DFT (PBEsol) gives Li$_2$O$_3$Si (space group Cmc2$_1$) (under uniaxial strain of +2.4% in the [010] direction) (remark: without LO-TO splitting) a top zone-centre optical mode of 1005 cm^-1.